DFT results

Calculations on NbIrPd (Cmcm, #63) with r²SCAN yield a number of 4d electrons per niobium atom in filled states of 4.1, an occupied Nb 4d band center relative to the Fermi level of -3.30 eV, a number of 5d electrons per iridium atom in filled states of 7.9, an occupied Ir 5d band center relative to the Fermi level of -3.33 eV, a number of 4d electrons per palladium atom in filled states of 9.2 and an occupied Pd 4d band center relative to the Fermi level of -3.47 eV.
Calculations on Ba7Rh(BO3)6 (R-3) with r²SCAN yield a number of 2p electrons per oxygen atom in filled states of 5.1 and a barycentre of the filled part of the O 2p band referenced to the valence band edge Ev of -2.67 eV.
With r²SCAN, we obtain for Y3Mg3RhIr2 (P-62m, #189) a number of 4d electrons per yttrium atom in filled states of 2.1, an occupied Y 4d band center relative to the Fermi level of -2.59 eV, a number of 4d electrons per rhodium atom in filled states of 8.9, an occupied Rh 4d band center relative to the Fermi level of -2.33 eV, a number of 5d electrons per iridium atom in filled states of 8.4 and an occupied Ir 5d band center relative to the Fermi level of -2.49 eV.
Calculations on C17H19NO2 (P21, #4) with r²SCAN+rVV10 yield a number of 2p electrons per nitrogen atom in filled states of 3.6 and a barycentre of the filled part of the N 2p band referenced to the valence band edge Ev of -6.06 eV.
With r²SCAN, we obtain for ZrV6Sn4 (R-3m) a number of 4d electrons per zirconium atom in filled states of 3.2, an occupied Zr 4d band center relative to the Fermi level of -2.24 eV, a number of 3d electrons per vanadium atom in filled states of 4.0, an occupied V 3d band center relative to the Fermi level of -1.66 eV, a number of 5s electrons per tin atom in filled states of 1.4 and an occupied Sn 5s band center relative to the Fermi level of -8.31 eV.
Calculations on Ca2La (Cmcm, #63) with r²SCAN yield a number of 5d electrons per lanthanum atom in filled states of 2.6, an occupied La 5d band center relative to the Fermi level of -0.89 eV, a number of 4f electrons per lanthanum atom in filled states of 0.1 and an occupied La 4f band center relative to the Fermi level of -0.62 eV.
With r²SCAN, we obtain for Ba2PdAu (Fm-3m, #225) a number of 5p electrons per barium atom in filled states of 6.0, an occupied Ba 5p band center relative to the Fermi level of -14.22 eV, a number of 4d electrons per palladium atom in filled states of 9.7, an occupied Pd 4d band center relative to the Fermi level of -2.54 eV, a number of 5d electrons per gold atom in filled states of 9.8 and an occupied Au 5d band center relative to the Fermi level of -4.74 eV.
Calculations on K2AgTaTe4 (Fddd, #70) with r²SCAN+rVV10 yield a number of 5s electrons per tellurium atom in filled states of 1.8, a barycentre of the filled part of the Te 5s band referenced to the valence band edge Ev of -10.54 eV, a number of 5p electrons per tellurium atom in filled states of 4.6 and a barycentre of the filled part of the Te 5p band referenced to the valence band edge Ev of -1.95 eV.
With r²SCAN+rVV10, we obtain for γ-SeO2 (Pmc21) a number of 4p electrons per selenium atom in filled states of 2.1, a barycentre of the filled part of the Se 4p band referenced to the valence band edge Ev of -4.77 eV, a number of 2p electrons per oxygen atom in filled states of 4.7 and a barycentre of the filled part of the O 2p band referenced to the valence band edge Ev of -2.53 eV.
Calculations on Ra2Sn (Fm-3m, #225) with r²SCAN yield a number of 5s electrons per tin atom in filled states of 1.8, a barycentre of the filled part of the Sn 5s band referenced to the valence band edge Ev of -6.16 eV, a number of 5p electrons per tin atom in filled states of 4.4 and a barycentre of the filled part of the Sn 5p band referenced to the valence band edge Ev of -0.82 eV.
Calculations on NaZnMoO4(OH) (Pnma, #62) with r²SCAN yield a number of 1s electrons per hydrogen atom in filled states of 0.3 and a barycentre of the filled part of the H 1s band referenced to the valence band edge Ev of -6.04 eV.
Calculations on Ni2RhTe4 (P-1) with r²SCAN yield a number of 3d electrons per nickel atom in filled states of 8.9, an occupied Ni 3d band center relative to the Fermi level of -2.03 eV, a number of 4d electrons per rhodium atom in filled states of 8.3, an occupied Rh 4d band center relative to the Fermi level of -2.79 eV, a number of 5s electrons per tellurium atom in filled states of 1.8 and an occupied Te 5s band center relative to the Fermi level of -12.03 eV.
Calculations on C6H8N2S4 (P21/c, #14) with r²SCAN+rVV10 yield a number of 2p electrons per carbon atom in filled states of 2.7, a barycentre of the filled part of the C 2p band referenced to the valence band edge Ev of -5.74 eV, a number of 1s electrons per hydrogen atom in filled states of 0.7, a barycentre of the filled part of the H 1s band referenced to the valence band edge Ev of -6.15 eV, a number of 2p electrons per nitrogen atom in filled states of 3.4 and a barycentre of the filled part of the N 2p band referenced to the valence band edge Ev of -4.21 eV.
With r²SCAN, we obtain for Y2ScPt3Si4 (P-4m2, #115) a number of 3p electrons per silicon atom in filled states of 3.0 and an occupied Si 3p band center relative to the Fermi level of -3.72 eV.
With r²SCAN, we obtain for Pd9Sb2Te (P4/mmm, #123) a number of 4d electrons per palladium atom in filled states of 9.4, an occupied Pd 4d band center relative to the Fermi level of -2.89 eV, a number of 5s electrons per antimony atom in filled states of 1.6, an occupied Sb 5s band center relative to the Fermi level of -10.12 eV, a number of 5p electrons per antimony atom in filled states of 3.0 and an occupied Sb 5p band center relative to the Fermi level of -5.05 eV.
With r²SCAN, we obtain for CsZr2(PO4)3 (R-3c) a number of 5p electrons per cesium atom in filled states of 6.0, a barycentre of the filled part of the Cs 5p band referenced to the valence band edge Ev of -5.47 eV, a number of 4d electrons per zirconium atom in filled states of 1.7, a barycentre of the filled part of the Zr 4d band referenced to the valence band edge Ev of -3.80 eV, a number of 3p electrons per phosphorus atom in filled states of 1.0 and a barycentre of the filled part of the P 3p band referenced to the valence band edge Ev of -4.92 eV.
With r²SCAN, we obtain for Sc5Ag3 (P4/mmm, #123) a number of 3d electrons per scandium atom in filled states of 1.9, an occupied Sc 3d band center relative to the Fermi level of -1.28 eV, a number of 4d electrons per silver atom in filled states of 9.7 and an occupied Ag 4d band center relative to the Fermi level of -5.32 eV.
Calculations on Hf2Cu7 (C2/m, #12) with r²SCAN yield a number of 5d electrons per hafnium atom in filled states of 3.3, an occupied Hf 5d band center relative to the Fermi level of -2.60 eV, a number of 3d electrons per copper atom in filled states of 9.7 and an occupied Cu 3d band center relative to the Fermi level of -3.41 eV.
Calculations on Fe4Ni5 (Immm, #71) with r²SCAN yield a number of 3d electrons per iron atom in filled states of 6.7, an occupied Fe 3d band center relative to the Fermi level of -3.24 eV, a number of 3d electrons per nickel atom in filled states of 8.8 and an occupied Ni 3d band center relative to the Fermi level of -2.45 eV.
With r²SCAN+U, we obtain for Ruddlesden–Popper SrTb2Fe2O7 a number of 5d electrons per terbium atom in filled states of 1.2, a barycentre of the filled part of the Tb 5d band referenced to the valence band edge Ev of -2.82 eV, a number of 3d electrons per iron atom in filled states of 5.7, a barycentre of the filled part of the Fe 3d band referenced to the valence band edge Ev of -5.33 eV, a number of 2p electrons per oxygen atom in filled states of 5.1 and a barycentre of the filled part of the O 2p band referenced to the valence band edge Ev of -2.37 eV.
With r²SCAN, we obtain for Sr8Mn3N9 (P21/c, #14) a number of 3d electrons per manganese atom in filled states of 5.3, a barycentre of the filled part of the Mn 3d band referenced to the valence band edge Ev of -3.23 eV, a number of 2p electrons per nitrogen atom in filled states of 4.4 and a barycentre of the filled part of the N 2p band referenced to the valence band edge Ev of -3.30 eV.
Calculations on Hf4PdC3 (R-3m, #166) with r²SCAN yield a number of 5d electrons per hafnium atom in filled states of 2.8, a number of 4d electrons per palladium atom in filled states of 9.2, an occupied Pd 4d band center relative to the Fermi level of -3.54 eV, a number of 2p electrons per carbon atom in filled states of 3.3 and an occupied C 2p band center relative to the Fermi level of -3.41 eV.
With r²SCAN+U, we obtain for Tutton salt Cs2Mn(SeO4)2·6H2O a number of 5p electrons per cesium atom in filled states of 6.0, a barycentre of the filled part of the Cs 5p band referenced to the valence band edge Ev of -7.13 eV, a number of 3d electrons per manganese atom in filled states of 5.2, a barycentre of the filled part of the Mn 3d band referenced to the valence band edge Ev of -1.86 eV, a number of 1s electrons per hydrogen atom in filled states of 0.4 and a barycentre of the filled part of the H 1s band referenced to the valence band edge Ev of -8.08 eV.
Calculations on CsScH2As2O8 (P-1, #2) with r²SCAN yield a number of 4s electrons per arsenic atom in filled states of 0.5, a barycentre of the filled part of the As 4s band referenced to the valence band edge Ev of -8.31 eV, a number of 4p electrons per arsenic atom in filled states of 1.2, a barycentre of the filled part of the As 4p band referenced to the valence band edge Ev of -4.40 eV, a number of 2p electrons per oxygen atom in filled states of 5.0 and a barycentre of the filled part of the O 2p band referenced to the valence band edge Ev of -2.14 eV.